Calculated properties

At the r2SCAN+rVV10 level, an isolated sheet of PbBi2S4 (space group R-3m) (2 layers) shows a calculated E_g of 1.14 eV.
According to GAM, an isolated sheet of magnesium iodide (space group P3m1) (2 layers) has a calculated E_g of 3.61 eV.
According to MS-B86bl, InGa2N2As(100) surface (space group Imm2) (5.2 Å film) has a calculated E_g of 0.00 eV.
At the HISS level, a (100)-cut slab of Mg2TaN3 (about 10 Å thick ({11-20} on the underlying hexagonal axes)) shows a calculated E_g of 4.31 eV.